| Crystal | System | Functional | Remark | Result |
|---|---|---|---|---|
| bare AlN(10-10) surface | surface N atom (bonded to 2 Al, and to C of the adsorbate; 0.1 Å above the adsorbate-free surface's top heavy atom; one of 2 alike) beside reacted hexafluorobutadiene (split into 3 × F (on Al) and C4F3 (on Al and N)), adsorbed at a surface density of 1.08 × 10¹⁴ per cm² | HSE06 ΔSCF on r²SCAN+rVV10 geometries | its lab check passed, but had no case like this; other products may be lower | N 1s BE (vs. E_vac of the adsorbate-free surface, one-point calibration to experiment) 403.23 eV; nitrogen 1s core-electron binding energy shift (ΔCEBE) from the same level in the substrate 2.11 eV |
| amorphous HfO2 bearing 6.7 OH groups per square nanometer | N atom (bonded to H and 2 C, and to Hf of the surface) of intact adsorbed HNEtMe, adsorbed at a surface density of 0.84 × 10¹⁴ per cm² | r²SCAN ΔSCF on r²SCAN+rVV10 geometries | its lab check passed, but had no case like this; one small patch, and a learned potential made the glass | N 1s BE (vs. E_vac of the adsorbate-free surface, one-point calibration to experiment) 404.50 eV |
| bare monoclinic ZrO2(-111) | N atom (in C12H29N3Ta; bonded to C and Ta, and to Zr of the surface) of reacted Ta(NtBu)(NEt2)3 (split into C12H29N3Ta (on O and Zr) and C4H10N (on Zr)), coverage 0.56 per nm² | PBEsol ΔSCF on r²SCAN+rVV10 geometries | its lab check passed, but had no case like this; other products may be lower | N 1s BE (vs. E_vac of the adsorbate-free surface, one-point calibration to experiment) 402.37 eV |
| trimethylsilylated α-cristobalite SiO2(101) (2.4 OSiMe3/nm², 2.4 OH/nm²) | N atom (in a molecule with no bond to the surface; bonded to 2 C) of intact adsorbed 1,2,4-triazole, adsorbed at a surface density of 0.61 × 10¹⁴ per cm² | r²SCAN ΔSCF on r²SCAN+rVV10 geometries | its lab check passed, but had no case like this; one of several forms of this termination | N 1s BE (vs. E_vac of the adsorbate-free surface, one-point calibration to experiment) 404.03 eV |
| hydroxyl-terminated wurtzite ZnO(0001) with bridging OH at a surface density of 5.6 nm⁻² | N atom (in C4H13N2Si; bonded to 2 C and Si; one of 2 alike) of the adsorbed product of the step O-H* + SiH(NMe2)3 → O-SiH(NMe2)2* + HNMe2, adsorbed at a surface density of 0.92 × 10¹⁴ per cm² | PBEsol ΔSCF on r²SCAN+rVV10 geometries | its lab check passed, but had no case like this; the slab has an unscreened polarization field; the slab's own field lowers the top's lines by roughly 0.2 eV against the substrate's; the product may have lower forms | N 1s BE (vs. E_vac of the adsorbate-free surface, one-point calibration to experiment) 402.35 eV |
| GaN(10-10), with one NH2 on each top Ga and one H on each top N | surface N atom (bonded to 3 H and Ga; donating an H bond to Br, donating an H bond to N; 0.1 Å above the adsorbate-free surface's top heavy atom) beside reacted HBr (split into Br (with no bond to the surface) and H (on N)), coverage 1.01 per nm² | PBEsol ΔSCF on r²SCAN+rVV10 geometries | its lab check passed, but had no case like this; other products may be lower | N 1s BE (vs. E_vac of the adsorbate-free surface, one-point calibration to experiment) 404.00 eV; nitrogen 1s core-electron binding energy shift (ΔCEBE) from the same level in the substrate 2.77 eV |
| distorted cubic TaN(100) without adsorbates | surface N atom (bonded to 5 Ta, and to Co of the adsorbate; 0.5 Å below the adsorbate-free surface's top heavy atom) beside intact adsorbed CoCp2, adsorbed at a surface density of 0.65 × 10¹⁴ per cm² | PBEsol ΔSCF on r²SCAN+rVV10 geometries | its lab check passed, but had no case like this; the thin slab distorts; the surface is metastable, as it has a lower form; partly dissociated, with a bond stretched by over 18%; the slab is probably too thin, so it may be 0.4 eV off | N 1s BE (vs. EF, one-point calibration to experiment) 397.96 eV; nitrogen 1s core-electron binding energy shift (ΔCEBE) from the same level in the substrate -0.68 eV |
| (0001) surface of β-Si3N4 with OH and NH coverages of 6.0 and 6.0 nm⁻² | N atom (in C11H24HfN3; bonded to 2 C and Hf; N-C 1.45 Å, N-Hf 2.03 Å) of reacted HfCp(NMe2)3 (turned into C11H24HfN3 (with H from the slab, on O)), adsorbed at a surface density of 0.67 × 10¹⁴ per cm² | HSE06 ΔSCF on r²SCAN+rVV10 geometries | its lab check passed, but had no case like this; the surface is metastable, as it has a lower form; other products may be lower | N 1s BE (vs. E_vac of the adsorbate-free surface, one-point calibration to experiment) 402.93 eV; nitrogen 1s core-electron binding energy shift (ΔCEBE) from the same level in the substrate 0.03 eV |
| surface-hydroxylated anatase TiO2(001) (4.7 OH_t/nm²) | N atom (in H3N2; bonded to 2 H and N, and to Ti of the surface; accepting an H bond from O) of the adsorbed product of the step OH* + N2H4 → NHNH2* + H2O, adsorbed at a surface density of 0.78 × 10¹⁴ per cm² | PBEsol ΔSCF on r²SCAN+rVV10 geometries | the real surface's full reconstruction is left out; the product may have lower forms | N 1s BE (vs. E_vac of the adsorbate-free surface, one-point calibration to experiment) 406.28 eV |
| amorphous InGaZnO4 bearing 6.9 OH groups per square nanometer | N atom (in C8H18N2W; bonded to C and W) of the adsorbed product of the step O-H* + O-W(NtBu)2(NMe2)* → (O)2W(NtBu)2* + HNMe2 (earlier: W(NtBu)2(NMe2)2 binds at O-H and loses NMe2 as HNMe2), adsorbed at a surface density of 0.86 × 10¹⁴ per cm² | HSE06 ΔSCF on r²SCAN+rVV10 geometries | its lab check passed, but had no case like this; one small patch, and a learned potential made the glass; the surface is metastable, as it has a lower form; the product may have lower forms | N 1s BE (vs. E_vac of the adsorbate-free surface, one-point calibration to experiment) 402.14 eV |
| non-crystalline Si2N2O with 1.7 NH2, 3.4 OH and 3.4 NH terminations per nm² | surface N atom (bonded to 2 H and Si, and to C of the adsorbate; donating an H bond to N; 0.5 Å below the adsorbate-free surface's top heavy atom) beside intact adsorbed hexafluoroacetylacetone (enol), adsorbed at a surface density of 0.85 × 10¹⁴ per cm² | r²SCAN ΔSCF on r²SCAN+rVV10 geometries | its lab check passed, but had no case like this; one small patch, and a learned potential made the glass; the surface is metastable, as it has a lower form; at best metastable, as a reacted form is lower | N 1s BE (vs. E_vac of the adsorbate-free surface, one-point calibration to experiment) 405.72 eV; nitrogen 1s core-electron binding energy shift (ΔCEBE) from the same level in the substrate 3.52 eV; initial-state N 1s chemical shift referenced to the substrate signal 3.09 eV; N 1s XPS shift due to final-state effects, measured from the substrate's own peak 0.43 eV |
| bare Ta(110) | N atom (bonded to 5 Ta of the surface) of reacted NF3 (split into N (on Ta) and 3 × F (on Ta)), coverage 0.81 per nm² | RPBE ΔSCF on r²SCAN+rVV10 geometries | its lab check passed, but had no case like this; other products may be lower | N 1s BE (vs. EF, one-point calibration to experiment) 397.39 eV |
| bare Cu(111) | N atom (in H3N2; bonded to H and N, and to 2 Cu of the surface) of the adsorbed product of the step N2H4 → NHNH2* + H* (N2H4 dissociates at a bond to H), coverage 1.14 per nm² | r²SCAN ΔSCF on r²SCAN+rVV10 geometries | the product may have lower forms | N 1s BE (vs. EF, one-point calibration to experiment) 398.59 eV |
| N-incorporated GeO2 on Ge(001) | N atom (bonded to 3 Ge at 1.82 to 1.92 Å; 3.7 Å from the defect's centre; 0.9 Å into the amorphous GeO2 from the interface) at a Ge dangling bond (backed by three Ge) (charge -1; 0.5 Å into the Ge from the interface) in a stack | HSE06 ΔSCF | atoms' shifts narrowly missed their lab check; one small model of the interface | N 1s BE (vs. Ge VBM, calibrated to one measured peak) 397.22 eV |
| bare CoSi2(111) slab whose topmost trilayer is Si–Co–Si | N atom (bonded to 2 N, and to Co of the surface) of intact adsorbed benzotriazole, adsorbed at a surface density of 0.91 × 10¹⁴ per cm² | RPBE ΔSCF on r²SCAN+rVV10 geometries | its lab check passed, but had no case like this | N 1s BE (vs. EF, one-point calibration to experiment) 400.49 eV |
| Ni(111) (clean surface) | N atom (in NH2; bonded to 2 H, and to 2 Ni of the surface; one of 2 alike) of the adsorbed product of the step N2H4 → NH2* + NH2* (N2H4 dissociates at its N-N bond), adsorbed at a surface density of 1.20 × 10¹⁴ per cm² | r²SCAN ΔSCF on r²SCAN+rVV10 geometries | the product may have lower forms | N 1s BE (vs. EF, one-point calibration to experiment) 397.78 eV |
| Ge(100)-(2×1), with one H on each dimer atom | N atom (in C4H13N2Si; bonded to 2 C and Si; one of 2 alike) of the adsorbed product of the step Ge-H* + SiH(NMe2)3 → Ge-SiH(NMe2)2* + HNMe2, coverage 0.78 per nm² | HSE06 ΔSCF on r²SCAN+rVV10 geometries | its lab check passed, but had no case like this; the product may have lower forms | N 1s BE (vs. E_vac of the adsorbate-free surface, one-point calibration to experiment) 402.89 eV |
| hydroxylated α-Al2O3(0001), with 15.3 bridging OH per nm² | N atom (bonded to 3 C and Al) of intact adsorbed AlH3(NEtMe2), coverage 0.73 per nm² | PBEsol ΔSCF on r²SCAN+rVV10 geometries | its lab check passed, but had no case like this | N 1s BE (vs. E_vac of the adsorbate-free surface, one-point calibration to experiment) 404.86 eV |
| bare NiSi(010), in the setting Pnma, whose b is the shortest axis | N atom (bonded to 2 C and Zr, and to Si of the surface; one of 2 alike) of intact adsorbed ZrCp(NMe2)3, coverage 0.44 per nm² | RPBE ΔSCF on r²SCAN+rVV10 geometries | its lab check passed, but had no case like this; the thin slab distorts; the surface is metastable, as it has a lower form; partly dissociated, with a bond stretched by over 18% | N 1s BE (vs. EF, one-point calibration to experiment) 398.92 eV |
| O-covered Mo(110) (0.50 ML, threefold sites, 2×1) | N atom (bonded to 2 C and Si) of intact adsorbed SiH3(NMe2), adsorbed at a surface density of 0.89 × 10¹⁴ per cm² | RPBE ΔSCF on r²SCAN+rVV10 geometries | its lab check passed, but had no case like this; at best metastable, as a reacted form is lower | N 1s BE (vs. EF, one-point calibration to experiment) 398.71 eV |
| TiN(001)/monoclinic HfO2(010)/TiN(001) capacitor with excess oxygen (3.7 atoms/nm²) | N atom (bonded to 5 Ti at 2.04 to 2.10 Å; 2.3 Å from the defect's centre; 2.2 Å into the electrode from the electrode's outer plane) at a Ti vacancy (in the electrode's outer plane) in a stack | r²SCAN ΔSCF | atoms' shifts narrowly missed their lab check; one small model of the interface; includes a wider rearrangement of the stack; atoms move off their sites | N 1s core-electron binding energy (CEBE) from the Fermi level, with one-line calibration to experiment 396.59 eV; N 1s core-electron binding energy (CEBE) minus its mean inside the electrode without the defect -0.57 eV |
| bare TiN(100) | surface N atom (bonded to 5 Ti, and to Si of the adsorbate; 0.4 Å above the adsorbate-free surface's top heavy atom) beside intact adsorbed SiBr4, coverage 0.86 per nm² | RPBE ΔSCF on r²SCAN+rVV10 geometries | its lab check passed, but had no case like this; partly dissociated, with a bond stretched by over 18%; at best metastable, as a reacted form is lower | N 1s BE (vs. EF, one-point calibration to experiment) 397.34 eV; nitrogen 1s core-electron binding energy shift (ΔCEBE) from the same level in the substrate 0.12 eV |
| Ru(0001)-p(2×2)-O (θ = 1/4, hcp sites) | N atom (bonded to 2 C and Hf; N-C 1.45 to 1.46 Å, N-Hf 2.06 Å) of intact adsorbed Hf(NEt2)4, adsorbed at a surface density of 0.57 × 10¹⁴ per cm² | RPBE ΔSCF on r²SCAN+rVV10 geometries | its lab check passed, but had no case like this; a charge-transfer final state, so the main line may lie higher | N 1s BE (vs. EF, one-point calibration to experiment) 397.15 eV |
| nitrided SiO2 layer on (11-20)-oriented 4H-SiC | N atom (bonded to 1 H at 1.03 Å and 3 Si at 1.83 to 1.90 Å; bonded to the added H; 0.8 Å into the 4H-SiC from the interface) at interstitial H (charge +1; at the interface) in a stack | r²SCAN ΔSCF on HSE06 geometries | atoms' shifts narrowly missed their lab check; one small model of the interface | N 1s core-electron binding energy (CEBE) from the 4H-SiC VBM, with one-line calibration to experiment 399.30 eV |